Computed values

At the r2SCAN level, La₃Co₂ (R-3, no. 148) shows a mass per unit volume of 7.103 g/cm^3, a ⟨dNN⟩ of 2.662 Å, a cell length a of 8.966 Å, a c-axis length of 16.16 Å and a mean distance between the cobalt site and the 9 closest atoms of 2.996 Å.
According to PBE, GaAlSb₂ (Cm, no. 8) has a me* of 0.09 m₀.
According to MACE-MPA-0 (machine-learned potential), BaCaO₂ (P-6m2, no. 187) (remark: without LO-TO splitting) has a maximum zone-center phonon frequency (no LO-TO splitting) of 429 cm-1.
According to PBE+D3(BJ), WSeTe (P6₃mc, no. 186) (under biaxial strain of +0.75% in the (0001) plane) (remark: doubtful) has a static dielectric constant ε0 of 15.7.
At the PBEsol level, Ca₂In₃As₃ (P4mm, no. 99) (+1% axial strain in the [110] direction) shows an average lateral strain of -0.298 %.
At the PET-OMat-S (machine-learned potential) level, Ru4Ge3C (R3) (+1.5% uniaxial strain along [0001]) shows an atomic volume of 13.9 Å³/atom.
At the r2SCAN level, AlB2-type YB₂ (under biaxial strain of +2.4% in the (0001) plane) shows a DOS near EF (about ±0.2 eV) of 0.273 states/eV per atom, an avg. Fermi velocity vF of 6.528 10⁵ m/s, a strain energy of 16.54 meV atom⁻¹ and a mean in-plane stress (negative in compression) of 8.794 GPa.
At the r2SCAN level, NbVO₅ (Pmn2₁, no. 31) shows a maximum first-shell Nb–neighbour separation r_max of 1.948 Å.
At the AM05 level, Hf₂Si₂PI (P4mm, no. 99) (remark: doubtful: it includes the strain energy of another functional's geometry) shows a formation energy of -0.70 eV/atom.
According to LDA, NiSi₂ (Fm-3m, no. 225) (-2.4% axial strain in the [001] direction) has a DOS near EF (about ±0.2 eV) of 0.300 states/eV per atom and an avg. Fermi velocity vF of 6.855 10⁵ m/s.
According to rigid-ion Morse (force field), MgNi₂O₃ (P-3m1, no. 164) has a lowest optical-branch frequency at the BZ center (negative for an imaginary mode) of 149.1 cm-1.
At the PBEsol level, Zr₃Si₃P₈ (P-6, no. 174) (at 10 GPa) shows a DOS near EF (about ±0.4 eV) of 0.403 states/eV per atom.
According to PBE+U, LiCr₈O₁₃ (R-3, no. 148) has a max. atomic spin moment ms of 2.910 μ_B.
According to PBE, MnFePt₂ (P2/m, no. 10) (lattice parameters set to MnFeCo₂ values) has a near-EF spin polarization of -8.02 % and a max. atomic spin moment ms of 2.453 μ_B.
According to PBE, Tm₂Mn₄NiB₄ (C2/m, no. 12) has a formation energy of -0.32 eV/atom.
At the r2SCAN level, Si₂CGe (Cm, no. 8) shows an atomic volume of 14.6 Å³/atom.